Computed values

GGA-PBE gives cubic ordered Si$_{0.625}$Ge$_{0.375}$ (P-43m, No. 215) a G$_{Hill}$ of 57.93 GPa, a Hill-averaged Young's modulus of 139.2 GPa, an isotropic Poisson ratio (VRH) of 0.202, a hardness (Vickers, empirical estimate) of 8.747 GPa, an isotropic aggregate V$_P$ of 6.698 km s⁻¹ and a transverse wave speed c$_T$ in a polycrystalline solid of 4.094 km s⁻¹.

GGA-PBE predicts that a 2D sheet of orthorhombic ordered Sn$_{0.5}$Ge$_{0.5}$Se (Pmc2$_1$, No. 26) (layer count 1) (remark: doubtful) has a conduction band minimum below the vacuum level of 3.31 eV.